[ωB97M-V//ωB97X-D3(BJ)] the gas-phase ligand exchange SiHCl3 + SiF4 → SiCl3F + SiHF3: ratio of the Eckart tunneling-corrected to the uncorrected rate constant for the highest TS at 100 °C = 1, ratio of the Eckart tunneling-corrected to the uncorrected rate constant for the highest TS at 200 °C = 1, ratio of the Eckart tunneling-corrected to the uncorrected rate constant for the highest TS at 300 °C = 1, ratio of the Eckart tunneling-corrected to the uncorrected rate constant for the highest TS at 400 °C = 1
[r²SCAN-D4/SMD//B3LYP-D4] aqueous-phase rupture of the Si–O linkage by the HF2⁻ ion in hafnium silicate modeled as the cluster SiF3-OHf(OH)3, plus 3 explicit H2O, etchant conc. 1 M, proceeding associatively on a path other than the lowest found (remark: this method missed its lab check; the metal has fewer neighbors than in many solids, so may react far more easily than its film; the metal may hold too few waters; forms with a further bridge, which can be much lower, were left out): Gibbs free energy barrier at 25 °C (largest rise from the reactants or any preceding minimum) = 54.0 kJ mol⁻¹
[LAK on r²SCAN geometries] amorphous In-Ga-Zn-O (In:Ga:Zn = 1:3:2), O atom (bonded to 2 Ga and 1 Zn; 3.66 Å from the defect) at an O vacancy holding two H (charge +2; as one H on metal and a hydroxyl; the missing O was bonded to 2 Ga and 2 Zn; nearest metals Zn at 1.5 Å, Ga at 1.9 Å, Zn at 2.2 Å, Ga at 2.3 Å and Ga at 3.3 Å) (remark: such values missed their lab check; a learned potential made the glass): C_Q (e²qQ/h) of ¹⁷O = 4.37 MHz
[HSE] diamond-cubic Ge (Fd-3m), Bi on Ge's site next to S on Ge's site, at the measured lattice, charge 0, spin 1/2, about Cs symmetry, nucleus: Bi with 3 Ge at 2.69 to 2.72 Å, part of the defect, 3.58 Å from the atom with the most spin (remark: this charge is never the stable one; sensitive to the k-mesh; the isotropic part lacks core polarization): ²⁰⁹Bi hyperfine tensor eigenvalue smallest in magnitude = 287 MHz, ²⁰⁹Bi hyperfine coupling, principal component of middle absolute value = 307 MHz, largest-magnitude principal value of the ²⁰⁹Bi hyperfine tensor = 319 MHz
[r²SCAN+rVV10] LaCl3(10-10), reaction LaBr3* → La vacancy + LaBr3(g) at a top La atom (originally bonded to 8 Cl), 1.96 nm² cell (remark: not checked against measurements): E_des of the etch product = 4.95 eV
[G0W0@ωB97X-D3(BJ)//ωB97X-D3(BJ)] gaseous Ga(C5Me5), name: (pentamethylcyclopentadienyl)gallium (remark: not checked against measurements): EB of occupied level 14 (numbered from the HOMO, degenerate levels grouped) = 22.6 eV, EB of occupied level 15 (numbered from the HOMO, degenerate levels grouped) = 22.9 eV, EB of occupied level 16 (numbered from the HOMO, degenerate levels grouped) = 24.4 eV, EB of occupied level 17 (numbered from the HOMO, degenerate levels grouped) = 24.5 eV, EB of occupied level 18 (numbered from the HOMO, degenerate levels grouped) = 24.6 eV, EB of occupied level 19 (numbered from the HOMO, degenerate levels grouped) = 26.9 eV
[r²SCAN molecular dynamics] reconstructed bare monoclinic HfO2(001) with O then replaced by S at 8.5 per nm², recoil ejection of HfS from the surface, outward-normal kick to the whole HfS group incl. shared ligands, 2 Hf-O, 3 Hf-S and 1 S-Hf bonds to the surface, Hf 1.38 Å below the highest atom, 1.06 nm² cell, 0 K (remark: not checked against measurements; may be off, as the trajectory didn't conserve energy well; it passes close to another atom; the threshold for a recoil of one of its atoms alone could be quite different): threshold energy for recoil ejection of Hf in the form of HfS2 = 15.1 eV
[r²SCAN] amorphous In-Ga-Zn-O (In:Ga:Zn = 1:2:1), O atom (bonded to 3 In and 1 Zn; to 3 In without the defect; 3.24 Å from the defect) at an O vacancy (charge 0; the missing O was bonded to 1 In and 2 Ga; nearest metals Ga at 1.6 Å, Ga at 1.6 Å, In at 2.9 Å, Ga at 3.1 Å and Zn at 3.1 Å) (remark: such values missed their lab check; a learned potential made the glass; the sign means little, as η is near 1): C_Q (e²qQ/h) of ¹⁷O = -3.13 MHz, electric field gradient asymmetry parameter = 0.93
[HSE06//r²SCAN+rVV10] initially bare diamond(100), with symmetric dimers (2×1), after adsorbing 1.0 HCl per nm², reaction HCl(g) → HCl(surface, split or whole), 1.01 nm² surface cell (remark: r2SCAN+rVV10 missed its lab check on metals; r2SCAN+rVV10's magnetism here may be an artefact): ΔEr averaged over coverage from 0 to this value = -3.24 eV
[HSE06 (relaxed in HSE06)] N on O's site in amorphous Ga-Zn oxide (Ga:Zn = 5:1), at an O site originally bonded to Ga at 1.81 Å, Ga at 1.92 Å, Zn at 2.02 Å (remark: a learned potential made the glass; not checked against measurements, and a related check on crystals missed; one site in one model): reaction energy for filling the oxygen vacancy with ½N2 (charge state 0 → -1, Fermi level at the CBM, negative if favorable) = -0.45 eV, reaction energy for filling the oxygen vacancy with ½N2 (charge state +2 → -1, Fermi level at the CBM, negative if favorable) = -1.88 eV
[B3LYP-D4/C-PCM with no outer waters] triply charged cation [Bi(C2H8N2)2(H2O)4]³⁺ in water, distorted dodecahedral, singlet, ligand bound by 4 amine N; ligand, in any protonation state: ethylenediamine: d_min(Bi–Namine) = 2.426 Å, longest Bi–N_amine bond length = 2.514 Å, length of the shortest Bi–OH₂ bond = 2.771 Å, Bi–H2O bond length (max) = 2.813 Å
[a mean-field microkinetic model on r²SCAN+rVV10//rev-vdW-DF2 (worse than guessing on published processes)] thermal ALD, Ni(CH2CHCH2)Cp/HCHO, Ni on Ni(111), doses: 10 Pa for 2 s then 100 Pa for 10 s, with 5 s purges (remark: this model missed its lab check; the model has no sink for the precursor's carbon, so any that stays limits growth; self-limited growth, with solid C favoured): net areal density of Ni atoms added per cycle at 200 °C = 0.17 atoms/nm², net areal density of Ni atoms added per cycle at 300 °C = 0.56 atoms/nm²
[r²SCAN on r²SCAN+rVV10 geometries] Cu(111) (clean surface), Ge atom (bonded to 2 Cl, and to 3 Cu of the surface) of intact adsorbed GeCl2, adsorption density 1.14 nm⁻² (remark: at best metastable, as a reacted form is lower): ground-state partial charge on Ge from Bader analysis = 0.73 e, Ge Bader charge (core-hole state, incl. hole charge) = 0.57 e, Bader electrons gained by the adsorbate upon core-hole creation (overestimates the charge transfer) = 1.04
[r²SCAN+rVV10] AbC CbA-stacked PtSSe/HfS2 heterobilayer with PtSSe on top, ordered Se-Pt-S from the bottom, anion positions in capital letters, lowest plane first, strained to remove the lattice mismatch (remark: not checked against measurements): stacking energy with respect to AbC AcB = 73.93 meV per unit cell, vertical distance between the nearest atomic planes of adjacent layers = 3.701 Å, ΔV (top vacuum − bottom vacuum) = -604.5 mV
[r²SCAN] vacant O site near the junction of GeO2 with the (001) surface of Ge, 5.1 Å into the amorphous GeO2 from interface 2, total charge 0, reaction: Ge-Ge + a free H atom → Ge• + H-Ge, or a bridge of H (remark: one path at one site in one model; the start was held apart, and is no minimum; may include a change elsewhere in the stack; not checked against measurements): initial-state energy vs. neutral site plus a gas-phase H atom = -0.12 eV
[HSE] MgZnO2 (Pmc21), Rh on Zn's site, an ordered alloy, with the pure elements as reservoirs (remark: a hybrid suits this metal reservoir poorly; not checked against measurements): midgap formation energy = 3.31 eV, favoured charge state with the Fermi energy at the middle of the band gap = 1 e, E_form at the VBM (q = +2) = 0.46 eV, E_form at the VBM (q = +1) = 1.38 eV, E_form at the VBM (q = 0) = 3.43 eV